According to PBEsol, the (11-20) surface of Na3LiS4 in P-6m2 (6.5 Å film) has an ionization energy of 4.17 eV.